Simulation summary

Within r²SCAN+rVV10, FePtB<sub>2</sub> [#38] (at the lattice parameters of FeCoB<sub>2</sub>) is found to have a density of states within about 0.2 eV of the Fermi level of 0.245 states/eV per atom, a mean Fermi velocity of 5.270 10⁵ m/s, a spin polarisation near the Fermi level of 18.21 % and a largest spin moment on one atom of 1.182 μB.